Computed values

r2SCAN+rVV10 gives Ta4CoSe2 (I4/mmm) a density of 12.52 g/cm³, a cohesive energy of 6.59 eV/atom and a states at Fermi level of 0.679 per eV per atom.

r2SCAN meta-GGA gives ZrO(OH)2 (P2_1/c) a density of 4.37 g/cm³, an energy above competing phases of 45 meV/atom and a cohesive energy of 5.50 eV/atom. Experimentally, ZrO(OH)2 (phase not stated) has a density of 3.25 g/cm³.